DFT results

With one-shot HSE06 on r2SCAN+rVV10 orbitals and geometries, we obtain for a free-standing (001) film of 6 cation layers cut from polar orthorhombic (Pca21) Hf0.5Zr0.5O2 (polar axis c, Hf and Zr in alternate planes, with 1 × (F⁻ added on the positive face and O replaced by F on the negative face) per 26 Å² cell) (remark: not checked against measurements; rough, as the bare film leaves this phase) an energy change from the bare film (per pair of charges put on the faces, taking up HF and giving off H2O, negative if favorable) of -1.031 eV.